a Si dangling bond (backed by two Ge and one Si) near the interface of HfO2/SiO2 on Si0.75Ge0.25(001) strained to Si, 0.6 Å into the Si0.75Ge0.25 from interface 4, the lower (001) face of Si0.75Ge0.25 against SiO2, total charge 0, reaction: Si-H → bare Si + H in a nearby bond / HISS (remark: one path at one site in one model; the same calculation in HSE06 missed its lab check) / forward barrier 2.85 eV / reverse barrier 0.93 eV / reaction energy (final less initial state) 1.92 eV
silicon (Si) (Fd-3m, No. 227), carbon on a silicon site at a coherent twin boundary (CTB) on (111), charge 0, relative to its site in the bulk / HSE06 on r2SCAN geometries (VASP) (remark: not checked against measurements) / site energy (1.2 Å from the fault's middle, in hexagonal stacking) 0.037 eV / site energy (2.0 Å from the fault's middle, in cubic stacking) -0.003 eV / site energy (5.1 Å from the fault's middle, in cubic stacking) -0.003 eV
the reaction CH3CHNCH3* → CH3CNCH3* + H* on Sc/Si-terminated ScSi(010) (axes c < a < b) / rev-vdW-DF2 (remark: this method missed its lab check; the program warned about an electronic state) / activation barrier from the adsorbed reactant 0.64 eV / energy of the transition state relative to the gas-phase reactant -0.92 eV
ring opening of adsorbed cyclo[C(CH2CH3)(O)CCCHCH] to CH3CH2C(C)(O)CHCHC* on Rh(211) / rev-vdW-DF2 (remark: not checked against measurements) / reaction energy (each species adsorbed separately) -0.58 eV
(0001)-oriented α-Al2O3 with a hydroxylated surface (15.3 bridging OH sites/nm²), band of the O-H stretch of weakly hydrogen-bonded OH bonded to two Al (the lower in wavenumber of 2 such; one mode per cell) at the reacting site after the step O-H* + MoOCl4 → O-MoOCl3* + HCl, 1.4 nm² cell / r2SCAN+rVV10 (remark: the product may have lower forms) / mean length of the stretching bonds 0.972 Å / Cartesian force constant between the bond's two atoms (along the bond) 44.0 eV/Å² / hydrogen-bond length from H to Cl 2.29 Å
monoclinic HfO2 (P21/c), Nb on Hf's site next to a vacancy of O, on the O site with 4 Hf neighbours at a mean 2.20 Å, net spin 1 μB at charge -2 and 2 μB at charge -3, in a metastable form at charge -3 / DD-r2SCAN (remark: from an extrapolated curve; such values missed their lab check) / relaxation energy (charge -3, from the geometry of charge -2) 0.79 eV / Huang Rhys factor (charge -3, from the geometry of charge -2) 22
zinc-blende Ge0.5Si0.5, interstitial W (W(i)), ordered model, neutral, 1e20 defects/cm³ / PBEsol (partly with r2SCAN force constants) + T-matrix and Boltzmann transport (remark: the same calculation in r2SCAN missed its lab check; from a small supercell, whose images affect the defect strongly; the real, disordered material conducts heat much less well; the force constants are rough) / lattice thermal conductivity at 200 K 42.5 W/(m K) / lattice thermal conductivity at 400 K 25.5 W/(m K) / lattice thermal conductivity at 600 K 19.4 W/(m K)
bare (110) face of molybdenum, methoxo(methyl)bis(methylcyclopentadienyl)hafnium adsorbed, 1.12 nm² cell, gas at 10 Pa / transition-state theory on optB88-vdW//r2SCAN+rVV10 (remark: not checked against measurements; crowded by its periodic images; the adsorbed molecule has a nearly broken bond) / log10 of the equilibrium fractional coverage by the intact molecule, ignoring reactions (250 °C) 0.0
dissociation of adsorbed C2H4 into adsorbed CH2CH and H on CH-precovered Ru(0001) (9.8 CH per nm²), 1.02 nm² cell / rev-vdW-DF2 (remark: this method missed its lab check on clean surfaces' barriers; any barrier to entering the layer is left out) / energy of the transition state relative to the gas-phase reactant -0.57 eV
unsupported 8-cation-layer (010) slab cleaved from ferroelectric o-ZrO2 (Pca21), polar axis c, with 2 H2O taken up on each face per 27 Å² cell / LDA on r2SCAN+rVV10 geometries (remark: not checked against measurements; sensitive to the arrangement of H) / magnitude of the difference between its faces' vacuum levels 0.00 eV
electron-impact cracking of Ir(PF3)2 gas to Ir(PF3)⁺ + PF3 + 2e⁻ / B2GP-PLYP-D3(BJ)//ωB97X-D3(BJ) (remark: not checked against measurements; includes a large, rough spin-orbit shift) / thermochemical threshold energy at 0 K 10.08 eV
Al-terminated D022 Al3Hf(001) with a flat, clean surface, primitive surface cell / PBEsol + SOC + Boltzmann transport (remark: the same calculation in r2SCAN missed its lab check on pure metals) / diffuseness 1 - p of electron scattering (share of drift momentum lost, 0 if specular) 0.216 / added resistivity times thickness per surface of a thick film 5.77 μΩ cm nm / diffuseness 1 - p of electron scattering (share of drift momentum lost, 0 if specular) (before relaxation) 0.205 / added resistivity times thickness per surface of a thick film (if it were fully diffuse) 26.74 μΩ cm nm
formation of adsorbed EtCp and SiCl2 from adsorbed cyclo[C(CH2CH3)(SiCl2)CHCHCHCH] on CsCl-type RuSi(110) terminated by both ruthenium and silicon / harmonic transition-state theory on RPBE//rev-vdW-DF2 / log10 of the forward rate constant in s⁻¹ (200 °C) 5.2 / log10 of the forward rate constant in s⁻¹ (300 °C) 6.7 / log10 of the forward rate constant in s⁻¹ (400 °C) 7.9 / log10 of the backward rate constant in s⁻¹ (300 °C, per site at unit coverages) 4.3
amorphous In-Ga-Zn oxide (In:Ga:Zn = 1:2:1), O atom (bonded to 3 Ga; 3.35 Å from the defect) at interstitial H (charge +1; as a hydroxyl; nearest metals In at 2.5 Å, Ga at 2.5 Å, In at 2.6 Å, Ga at 3.0 Å and Ga at 3.0 Å) / r2SCAN (remark: such values missed their lab check; a learned potential made the glass; includes a lasting rearrangement of the glass) / quadrupole coupling C_Q of ¹⁷O 5.38 MHz / field-gradient asymmetry η 0.45
Cu2O(100) with 5.6 bridging OH per nm² (a model of copper's native oxide) versus amorphous SiO2 with 4.1 OH per nm², initial uptake of bis(acetylacetonato)dicarbonylruthenium with no inhibitor, precursor at 10 Pa / transition-state theory on rev-vdW-DF2//r2SCAN+rVV10 (no better than guessing on published processes) (remark: this method missed its lab check on sticking probabilities; first steps on ideal surfaces, not a film's selectivity; one patch of a glass that a learned potential made; the limits are for a further step that takes 1 s or no time; the slab has a lower form; this approach missed its lab check on selectivity; uptake on SiO2 is rough; uptake on oxidised Cu is rough) / lower limit of log10 of the uptake rate on oxidised Cu over that on SiO2 (150 °C) -6.3 / upper limit of log10 of the uptake rate on oxidised Cu over that on SiO2 (150 °C) -0.3
gas-phase reaction NbCl5 + SiH4 → NbHCl4 + SiH3Cl / ωB97M-V//PBE0-D3(BJ) in PySCF (remark: not checked against measurements) / activation enthalpy at 298 K (one step, from separated reactants) 69.5 kJ/mol
titanium disilicide (TiSi2) (Fddd, No. 70), Re at the Si position (Re(Si)), with a the shortest axis and c the longest / RPBE (remark: not checked against measurements) / formation energy relative to that of Re's most stable site (extreme Ti-rich limit, where a native defect costs no energy) 0.30 eV / formation energy relative to that of Re's most stable site (extreme Si-rich limit, where a native defect costs no energy) 5.35 eV / formation energy relative to that of Re's most stable site (chemical potentials midway between their two extremes) 2.83 eV
gas-phase reaction Sb(NEt2)3 → Sb(NEt2)2 + NEt2 / PBE0-D3(BJ) (remark: not checked against measurements) / bond dissociation enthalpy at 298 K 215.2 kJ/mol / reaction entropy at 298 K and 1 bar 217 J/(mol K)
elementary step C2H4* → CH2CH* + H* on the Al-terminated (110) surface of γ-TiAl / RPBE//rev-vdW-DF2 (remark: not checked against measurements) / reaction energy (each species adsorbed separately) -0.70 eV
the gas-phase dissociative electron attachment e⁻ + SnCl2(PMe3) → SnCl2⁻ + PMe3 / PBE0-D3(BJ)//ωB97X-D3(BJ) (remark: not checked against measurements) / thermochemical threshold energy at 0 K -0.40 eV
iridium (Ir) (Fm-3m, No. 225), under a constant hydrostatic pressure of 8 GPa, in shear on (111) along [11-2], other stresses relaxed, stress and strain counted from the hydrostatic state / r2SCAN (remark: past the first instability in r2SCAN) / strain normal to the plane (at 12.2% shear strain) 1.2 % / strain normal to the plane (at 14% shear strain) 1.5 % / strain normal to the plane (at 15.2% shear strain) 1.8 % / strain normal to the plane (at 17.5% shear strain) 2.4 % / strain normal to the plane (at 21% shear strain) 3.5 %
HfO2 with the monoclinic P21/c structure, Al acceptors on 6.25% of the cation sublattice, O-site vacancies (1.56%) providing charge compensation, clamped to the polar phase's (111) plane at -1% biaxial strain, in its own lowest orientation, one quasi-random Hf30Al2O63 cell / PBEsol (remark: not checked against measurements; the monoclinic phase is strongly distorted) / shortest edge of the pseudocubic cell 5.027 Å / middle edge of the pseudocubic cell 5.116 Å / longest edge of the pseudocubic cell 5.328 Å
reduced-density amorphous InGaZnO4 (ρ = 5.53 g cm⁻³), O atom (bonded to 2 In and 1 Ga; 3.95 Å from the defect) at an O vacancy (charge +2; the missing O was bonded to 3 In and 1 Zn; nearest metals In at 2.2 Å, In at 2.4 Å, In at 2.8 Å, In at 3.3 Å and Zn at 3.5 Å) / HSE06 on r2SCAN geometries (remark: such values missed their lab check; a learned potential made the glass; includes a lasting rearrangement of the glass) / quadrupole coupling C_Q of ¹⁷O 5.51 MHz
the reactant complex of the gas-phase reaction HfCp2Cl2 + Si(O)(OSiH3)2 → Hf(OSi(OSiH3)2(cyclo[CHCHCHCHCH]))CpCl2, singlet; second reactant: a molecular model of a silanone, which is an Si=O; surface modeled: silica / PBE0-D3(BJ)//ωB97X-D3(BJ) (remark: not checked against measurements) / enthalpy at 298 K relative to the separated reactants -81.4 kJ/mol
the gas-phase reaction [Mg(tBu)2]2 → 2 Mg(tBu)2 / ωB97M-V//PBE0-D3(BJ) (remark: not checked against measurements) / dissociation enthalpy at 298 K 115.9 kJ/mol / Gibbs energy of reaction at 298 K and 1 bar 54 kJ/mol / Gibbs energy of reaction at 500 K and 1 bar 12 kJ/mol / Gibbs energy of reaction at 700 K and 1 bar -29 kJ/mol
CHC on Si-terminated t-MoSi2(112), 1.24 nm² cell / r2SCAN+rVV10//rev-vdW-DF2 (remark: not checked against measurements; the surface itself rearranges) / mean formation energy per adsorbate (0.8 per nm², against CH4(g) and H2(g)) 2.64 eV / mean formation energy per adsorbate (2.4 per nm², against CH4(g) and H2(g)) 2.85 eV / mean formation energy per adsorbate (4.8 per nm², against CH4(g) and H2(g)) 3.23 eV / mean formation energy per adsorbate (5.6 per nm², against CH4(g) and H2(g)) 3.25 eV / mean formation energy per adsorbate (7.3 per nm², against CH4(g) and H2(g)) 3.36 eV / mean formation energy per adsorbate (8.1 per nm², against CH4(g) and H2(g)) 3.42 eV
LiIrAl2 (Fm-3m) / r2SCAN + SOC (remark: not checked against measurements) / ballistic conductance per area (across the (001) plane) 0.841 ×10¹⁵ S/m² / ballistic conductance per area (across the (110) plane) 0.842 ×10¹⁵ S/m² / ballistic conductance per area (across the (111) plane) 0.835 ×10¹⁵ S/m² / ballistic conductance per area (mean over all planes) 0.842 ×10¹⁵ S/m²
uncovered Cu(111) substrate, one impact of a neutral 25 eV H atom, incident along the normal, aimed at a point 0.1 Å from the highest Cu atom, on a line that passes 0.10 Å from Cu at the top and 1.36 Å from Cu 2.1 Å below the top, slab at 0 K, depths below the host's highest atom, negative above it / r2SCAN molecular dynamics (remark: the pseudopotentials make the closest collision's repulsion too high; one trajectory, not a mean; leaves out the loss to the electrons, which may be larger) / depth of the projectile (at 0.1 fs) -2.81 Å / depth of the projectile (at 1 fs) -2.18 Å / depth of the projectile (at 1.9 fs) -1.55 Å / depth of the projectile (at 2.8 fs) -0.92 Å / depth of the projectile (at 3.4 fs) -0.66 Å / depth of the projectile (at 4.4 fs) -1.04 Å
two-atom system of uncharged Cu and Re in free space, lowest electronic state found, relative to the separate atoms / scalar-relativistic PBE0 (remark: not checked against measurements) / interaction energy (0.8 Å apart) 420.5 eV / interaction energy (0.9 Å apart) 247.3 eV
individual Co atom on a free-standing 1H-MoSe2 membrane with a single-atom Mo vacancy, where it lands / r2SCAN+rVV10 / Bader charge of Co 0.56 e / Hirshfeld moment of Co 1.24 μB / net spin moment 3 μB / shortest Co-Se distance 2.36 Å
reaction YCl(g) → Y(g) + Cl(g) / CCSD(T)//ωB97X-D3(BJ) (remark: not checked against measurements; an atom's spin-orbit lowering may be too small) / bond dissociation energy at 0 K 5.29 eV
amorphous In-Ga-Zn oxide (In:Ga:Zn = 3:1:2), O atom (neighbours Zn at 1.84 Å (which has 4 O), In at 2.10 Å (5 O), In at 2.13 Å (5 O); 3.04 Å from the defect) at an O vacancy holding one H (charge +1; as H on metal; the missing O was bonded to 2 In and 2 Zn; nearest metals Zn at 1.9 Å, In at 2.1 Å, In at 2.9 Å, Zn at 3.1 Å and Ga at 3.1 Å) / r2SCAN (remark: such values missed their lab check; a learned potential made the glass) / quadrupole coupling C_Q of ¹⁷O 4.79 MHz / field-gradient asymmetry η 0.39